DFT results

Task: estimate the PBEsol result for BaMgIn2 in Fm-3m.
Answer: bulk elastic modulus 36 GPa